Calculated properties

HSE06@PBE predicts that SnSi7Ge8 (Cm) (+2.4% biaxial strain in the (100) plane, other dimensions held) has a theoretical smallest direct gap of 0.543 eV.